Calculated properties

1. hydroxylated (-111) surface of monoclinic HfO2 (2.3 terminal OH/nm², 2.3 bridging OH/nm², 2.3 H2O/nm²), adsorbed product of the step O-H* + MgCp2 → O-Mg(C5H5)* + CpH, at a coverage of 0.76/nm²: r2SCAN on r2SCAN+rVV10 geometries (remark: the product may have lower forms) adsorbate-induced vacuum level shift relative to the adsorbate-free surface 0.22 eV